Calculated properties

## tetragonal CdCsP [I4<sub>1</sub>/acd]
HSE06 results
calculated smallest valence-to-conduction band separation at the same k-point: 1.37 eV
calculated band gap with SOC: 1.35 eV